DFT results

* IrLa3PdRhSn3 (P-6): DFT (r2SCAN) absorption of a small sphere in water (400 to 700 nm) 13 μm²/μm³, absorption of a small sphere in water (700 to 1350 nm) 4.3 μm²/μm³
* Ba5Pt (Cm): DFT (r2SCAN) mean Bader basin volume (Ba) 55.5 Å³, mean Bader basin volume (Pt) 47.4 Å³
* NbTa8 (I4/mmm): DFT (r2SCAN) wavelength (dip in reflectance) 560 nm, reflectance (dip in reflectance) 36 %
* La3PtSn3 (C2/m): DFT (r2SCAN) states at the Fermi level 0.52 per eV per atom